HSE06 on r2SCAN geometries predicts that an O atom (neighbours Ga at 1.87 Å (which has 4 O), Ga at 1.88 Å (4 O), Zn at 1.93 Å (4 O); 2.53 Å from the defect) at an O vacancy (charge 0; the missing O was bonded to 2 Ga and 1 Zn; nearest metals Ga at 1.6 Å, Ga at 1.6 Å, Zn at 2.3 Å, Ga at 2.9 Å and Ga at 3.2 Å) in amorphous Ga-Zn oxide (Ga:Zn = 5:1) (remark: such values missed their lab check; a learned potential made the glass) has a ¹⁷O quadrupolar coupling constant C_Q of 5.82 MHz and a ηQ of 0.38. r2SCAN+rVV10 gives silicon on the lead site in galena (lead sulphide) a Q_Bader(Si), q = +2 of 2.67 e. r²SCAN predicts that cleavage on the (100) plane of CuZn [Pm-3m] (cut between atomic planes 1.46 Å apart, with Zn outermost on one side and Cu on the other) has a normal traction Tn at rigid opening δ = 0.15 Å of 8.79 GPa, a normal traction Tn at rigid opening δ = 0.3 Å of 14.6 GPa, a normal traction Tn at rigid opening δ = 0.45 Å of 17.4 GPa, a normal traction Tn at rigid opening δ = 0.6 Å of 18.7 GPa, a normal traction Tn at rigid opening δ = 0.7 Å of 18.7 GPa and a normal traction Tn at rigid opening δ = 0.8 Å of 18.7 GPa. GGA-PBEsol predicts that Zn at the Σ13 (431) symmetric tilt grain boundary about [-111] in fcc Cu (one solute atom per 0.98 nm²) (remark: only its sign in r2SCAN was checked against measurements) has a Rice-Wang ΔW_sep per solute, no solute migration to a better surface site after cleavage (< 0 embrittling) of -0.05 eV. GGA-PBEsol predicts that HfO2 + 3.12 at.% Be (cation basis), orthorhombic Pbca, antipolar, with 1.56% of O sites empty to balance the dopant charge (clamped to the polar phase's (111) plane at 0% biaxial strain, in its own lowest orientation, one quasi-random Hf31BeO63 cell) (remark: not checked against measurements) has a pseudocubic lattice parameter, shortest axis of 5.012 angstrom, an intermediate pseudocubic lattice parameter of 5.032 angstrom and a long-axis lattice parameter of the pseudocubic cell of 5.224 angstrom. HISS predicts that H interstitial close to the Ge(111)/GeO2 interface (5.8 Å into the amorphous GeO2 from interface 1, bonded to 1 O at charge +1, bonded to 1 O at charge -1) (remark: one site in one model; a metastable level in HSE06; includes a wider rearrangement of the stack; the H stays a proton, with its electrons on the stack's own atoms; the same calculation in HSE06 missed its lab check) has an ε(0/-1) − E_VBM, Ge of 0.63 eV. r2SCAN+rVV10 gives InMe3 adsorbed on α-cristobalite SiO2(101) with 4.9 Cl per nm² (coverage 0.61 per nm², intact) a shortest nonbonded In···Cl distance between adsorbate In and surface Cl of 3.67 angstrom. RPBE//rev-vdW-DF2 gives H2 adsorbed on Ru(0001) precovered with 2.9 CH2CHCH2 per nm² (1.02 nm² cell) (remark: the same calculation in rev-vdW-DF2 missed its lab check on clean surfaces) a chemisorption or physisorption energy (negative if bound) of -0.11 eV. ωB97M-V/C-PCM//B3LYP-D4 gives NH3-assisted hydrolysis of the Ge–Si bond in the SiGe cluster model GeH(OH)2-SiH3 in aqueous solution (3 further explicit waters, etchant at 1 mol/L, associative path) (remark: this method missed its lab check; in ωB97M-V/SMD it lies below a neighboring minimum, so is no barrier from that side) a G(TS1) − G(separated reactants) for Ge–O bond formation with H transfer at 25 °C of 45.4 kJ mol⁻¹. r2SCAN+rVV10 gives SrO-terminated tetragonal SrTiO3 (001), originally clean, after adsorbing 14.9 HCl per square nanometre (1.21 nm² cell) (remark: a lower structure may exist; a rebuilt layer, which a real surface needn't reach; from a provisional projection) an average Sr-O back-bond ICOHP before surface modification (bonds that stay intact, surface Sr that receives 3 added Cl) of -0.62 eV and a final-state average ICOHP of the unbroken back bonds to O of surface Sr atoms having 3 added Cl neighbours of -0.56 eV. DD-PBE0 on HSE06 geometries predicts that bromine on the oxygen site in m-hafnium dioxide (charge 0, spin 1/2, on the O site with 3 Hf at a mean 2.08 Å, about C1 symmetry, nucleus: Hf with 6 O at 2.08 to 2.24 Å and 1 Br at 2.49 Å, with the most spin) (remark: hardly checked against measurements for such a metal; the orbital term is left out, and may be large; the isotropic part lacks core polarization) has an isotropic hyperfine coupling constant of ¹⁷⁷Hf of -22.5 MHz and a ¹⁷⁷Hf dipolar HFC A_dip (A∥ = A_iso + 2A_dip) of -7.43 MHz. ωB97M-V/SMD//B3LYP-D4 predicts that the rupture of the Ti–N bond of TiF3-NHTi(OH)3 (a molecular model of the oxidised surface of titanium nitride) by the OH⁻ anion in water (3 further explicit waters, etchant at 1 mol/L, hydrolysis) (remark: this method missed its lab check; rough, as its top isn't a saddle; the metal has fewer neighbors than in many solids, so may react far more easily than its film; the metal may hold too few waters; ωB97M-V's barriers on metals are below measured ones; forms with a further bridge, which can be much lower, were left out) has a Gibbs free energy barrier at 25 °C (largest rise from the reactants or any preceding minimum) of 26.7 kJ mol⁻¹ and a log10 of the per-bond transition state theory rate in s⁻¹ at 25 °C in 1 M etchant of 8.1. RPBE predicts that a single Fe atom adsorbed at an A-type, square-microfaceted step of Hf(0001) (remark: the same calculation in r2SCAN+rVV10 missed its lab check on barriers; the program warned about an electronic state; functionals disagree on its spin; the slab's magnetism may be an artefact) has an Ed on the upper terrace (hop mechanism) of 0.167 eV, a hopping activation energy along the base of the step of 0.727 eV, a step-edge crossing barrier for a downward hop, referenced to the adatom at the upper edge of 0.449 eV, an additional step-edge barrier for hopping down, taken as descent saddle energy minus terrace saddle energy of 0.167 eV, an exchange barrier for interlayer transport down the step, measured from the upper-edge site of 0.449 eV and an additional step-edge barrier for exchange descent, taken as descent saddle energy minus terrace saddle energy of 0.167 eV. r2SCAN with half a core hole gives an O atom (neighbours Ga at 1.86 Å (which has 4 O), Zn at 1.95 Å (4 O), Zn at 1.97 Å (4 O), In at 2.32 Å (6 O)) in amorphous In-Ga-Zn-O (In:Ga:Zn = 1:3:2) (defect-free, quenched sample 7, 1 eV broadening, energy scale calibrated to ZnO's measured peak) (remark: such values missed their lab check; a learned potential made the glass) an O K-edge absorption threshold (taken at a cross-section of 0.25 Mb) of 532.99 eV, a spectral centroid Ec of the oxygen K-edge absorption in the range 528 to 548 eV of 539.10 eV, an O K-edge XANES peak energy (peak 1 of 3) of 535.5 eV, an O K-edge absorption peak energy (2nd of 3 peaks) of 538.0 eV and an energy position of peak 3 of 3 in the O K-edge absorption spectrum of 544.0 eV. rev-vdW-DF2 predicts that MoCl5 adsorbed on Mo(321) precovered with 7.2 CO per nm² (1.11 nm² cell) (remark: this method missed its lab check on clean surfaces; the layer rearranges into a higher form than its reference, and a lower one may exist; it may split as it lands) has a chemisorption or physisorption energy (negative if bound) of -4.43 eV. r²SCAN predicts that a Zn atom (bonded to 4 O; 3.86 Å from the defect) at an O vacancy (charge 0; the missing O was bonded to 3 In; nearest metals In at 1.3 Å, In at 1.7 Å, In at 3.4 Å, Zn at 3.5 Å and In at 3.5 Å) in a-InZnO (In:Zn = 2:1) (remark: such values missed their lab check; a learned potential made the glass; the structure isn't a minimum in HSE06; it may ionize in a larger cell; includes a lasting rearrangement of the glass) has a zinc-67 quadrupolar coupling C_Q of 17.1 MHz and a ηQ of 0.66.